Computed values

Crystal	Space group	Functional	Permittivity at 633 nm (ε1)	Permittivity at 633 nm (ε2)
V2WCr	P4/mmm	r2SCAN meta-GGA	8.2	31
LaPt	Pnma	r2SCAN meta-GGA	6.5	12